We ran r²SCAN+rVV10 on a free-standing (111) slab of polar orthorhombic (Pca21) Hf₀.₅Zr₀.₅O₂ with 8 cation layers (polarization along c, alternating Hf and Zr planes, 4 O per 45 Å² cell on each surface replaced by 2 F each) (remark: not checked against measurements) and found that its Δd_1,2/d_bulk (cation layers counted from the positive-polarization face) is 7.0 %, its Δd_2,3/d_bulk (cation layers counted from the positive-polarization face) is 0.1 %, its Δd_3,4/d_bulk (cation layers counted from the positive-polarization face) is 0.4 %, its Δd_4,5/d_bulk (cation layers counted from the positive-polarization face) is 0.5 %, its Δd_5,6/d_bulk (cation layers counted from the positive-polarization face) is 0.6 % and its Δd_6,7/d_bulk (cation layers counted from the positive-polarization face) is 1.2 %. When an O vacancy with added 2 H near the interface of amorphous HfO2 on amorphous InGa3Zn2O8 (1.0 Å into the amorphous HfO2 from interface 1) is calculated with HSE06 (remark: one site in one model; one charge is only metastable; the passivant doesn't stay bonded at the defect; includes a wider rearrangement of the stack; this method missed its lab check), the defect level (+4/+3) above EV of a-InGa₃Zn₂O₈ is 5.36 eV and the defect level (+4/+2) above EV of a-InGa₃Zn₂O₈ is 3.11 eV.